DFT results

Task: estimate the LDA result for ReSSe (P-3m1, No. 164).
Answer: average DOS within approximately ±0.2 eV of the Fermi level 0.625 states/eV per atom